Calculated properties

HfO2, isolated sheet, biaxially strained in plane by -1.2% by PET-MAD-S 1.6 (machine-learned potential) -> lowest optical-branch frequency at the BZ center (negative for an imaginary mode) 291.2 1/cm
ordered Sc0.5Al0.5N in P3m1 by r2SCAN -> computed energy band gap 3.61 eV
Sb2Te3, sheet, +1% uniaxial strain in its plane, at right angles to a shortest lattice vector by LDA -> E_vac − E_VBM 5.02 eV
BaPbZr2O6 in Amm2, +3% biaxial strain in the (001) plane by PBEsol -> ΔE vs. the undeformed cell 21.83 meV per atom, average in-plane stress (tensile positive) 7.907 GPa